First-principles data

GGA-PBEsol gives a neutral Se antisite on the Mg site (SeMg) in Mg1 S2 Se2 Zn3 (#38) (32 atoms/cell) a mean outward shift of the defect site's first shell of neighbours of 0.077 Å and a largest shift of a host atom of 0.198 Å.
GGA-PBE predicts that a neutral vacancy on the Hf sublattice (v_Hf) (site 1 of 2) in Al1 Hf2 O8 V1 (#82) (24 atoms/cell) has a mean outward shift of the defect site's first shell of neighbours of 0.194 Å and a largest shift of a host atom of 0.531 Å.
PBE+D3(BJ) gives a neutral V vacancy in MoVS4 (P-6m2) (24-atom cell) a mean outward shift of the defect site's first shell of neighbours of 0.074 Å and a largest shift of a host atom of 0.088 Å.
r²SCAN predicts that a neutral vacancy on the Ba sublattice (VBa) (site 1 of 2) in 1:2 ordered perovskite barium magnesium niobium oxide (30 atoms/cell) has a mean outward shift of the defect site's first shell of neighbours of 0.022 Å and a largest shift of a host atom of 0.065 Å.